According to r²SCAN+rVV10, a single Cu adatom on Ag(111) under 3% of biaxial tension has a d_min(adatom–Ag) at the lowest-energy adsorption site of 2.52 Å, a z_ad − z_top(clean) at the lowest-energy site of 1.80 Å, a q_Bader at the most stable adsorption site of 0.03 e, an unsigned Hirshfeld spin moment of the adatom in its ground-state adsorption site of 0.00 μB and an energy of the hcp hollow relative to the fcc hollow of 0.010 eV.